[HSE06 + spin-orbit coupling] InxAl1−xN (x = 0.25)/GaN heterojunction, pseudomorphic on In0.1875Ga0.8125N(10−10): computed energy gap of In0.25Al0.75N = 3.29 eV, computed energy gap of GaN = 2.86 eV